We ran optB88-vdW//r2SCAN+rVV10 on the reaction [C4H9S]* + Ru(EtCp)2 → EtCp* + [C4H9S]Ru(EtCp) (Ru(EtCp)2 = bis(ethylcyclopentadienyl)ruthenium) at a full inhibitor layer of butanethiol (bound by BuSH + OH* → C4H9S* + H2O; 5.6 per nm²), less one molecule per cell, on Cu2O(100) with 5.6 bridging OH/nm² (model of native copper oxide) (1.43 nm² cell) (remark: not checked against measurements; a structure isn't fully relaxed; a surface atom is drawn up, over an unknown barrier; from a constrained structure, not a true saddle) and found that its transition-state energy relative to the separated reactants is 4.19 eV and its ETS − EIS, with the adsorbed state as initial state (IS) is 5.14 eV.
When the Zn–Fe complex (Zn(Si)–Fe(i)) in Si (charge 0, spin 2, about Cs symmetry, nucleus: Si with 4 Si at 2.34 to 2.36 Å, 4.81 Å from the atom with the most spin, mean of 2 alike) is calculated with HSE06 hybrid DFT, the N↑ − N↓ in the atom's Voronoi cell is 0.033 electrons, the s-projected spin magnetization within the atom's PAW sphere is 0.003 electrons, the site-projected net spin of p character (PAW sphere) is 0.015 electrons and the d-orbital spin population in the atom's PAW sphere is 0.001 electrons.
We ran DD-PBE0 on HSE06 geometries on vanadium (V, which isn't a vacancy) on Si's site in α-quartz SiO2 (P3221) (charge -1, spin 1, about C2 symmetry, nucleus: Si with 4 O at 1.61 to 1.62 Å, 4.39 Å from the atom with the most spin, mean of 2 alike) and found that its N↑ − N↓ in the atom's Voronoi cell is 0.000 electrons.
When gaseous MoOCl(NMe2)⁺ (doublet, cation of: chloro(dimethylamido)oxomolybdenum) is calculated with ωB97X-D3(BJ), the Mo–O distance is 1.632 angstrom, the Mo–Cl distance is 2.212 angstrom, the Mo–N distance is 1.856 angstrom, the Cl-Mo-N bond angle is 124 °, the Cl-Mo-O bond angle is 122 ° and the N-Mo-O bond angle is 112 °.